With DFT-PBEsol, we obtain for Na3GaTe4 [I-42m] a minimum optical phonon frequency ω_min at the Γ point (imaginary modes negative) of -35.05 cm^-1.

Calculations on Hg3Mg2SSeTe3 [C222_1] with GW (G₀W₀@r2SCAN) yield a computed direct band gap of 0.982 eV.

Calculations on WC-type CV with PET-OMat-S (machine-learned potential) yield an elastic constant C44 of 124.6 GPa, a ν_VRH of 0.274, an isotropic aggregate VP of 9.613 km/s, an isotropic aggregate VS of 5.363 km/s and a θD^el of 848.6 K. Measurements on CV (cubic, Fm-3m) find a Poisson's ratio of 0.22.

Calculations on CFN [Pmmn] with rVV10 (remark: doubtful) yield a lattice parameter a of 4.268 Å.